Computed values

When BeSiN2 (space group Pmc21) is calculated with a learned potential, Reuss's bound at 300 K, on a structure that the potential relaxed and DFT didn't, the bulk modulus in the Reuss approximation at 300 K computed with a machine-learned force field is 234.9 GPa.
We ran a learned potential, Reuss's bound at 300 K, on a structure that the potential relaxed and DFT didn't on ScNiCuGa (space group F-43m, cubic) and found that its bulk modulus in the Reuss approximation at 300 K computed with a machine-learned force field is 119.4 GPa.
When MnAl2O5 (space group Cmcm, orthorhombic) is calculated with a learned potential, Reuss's bound at 300 K, on a structure that the potential relaxed and DFT didn't, the bulk modulus in the Reuss approximation at 300 K computed with a machine-learned force field is 201.5 GPa.